Sn₂Ge₃Se₄Te [Cm], (010) slab, 4.1 Å thick layer by r2SCAN → conduction band minimum below the vacuum level 3.82 eV
TiCoGeSi [Pmn2₁], (100) slab, 3.8 Å thick layer by WC → vacuum work function 4.64 eV
vacancy-ordered double perovskite cesium platinum iodide, Ba on the Cs site, 25% Ba-doped by r2SCAN → a 11.35 Å, average distance from the dopant site to its 12 nearest neighbors 3.918 Å, relative variation of the volume per atom -5.512 %
Mn4GaC2As [P-6m2], (11-20) surface, 5.8 Å film by PBEsol → vacuum work function 4.55 eV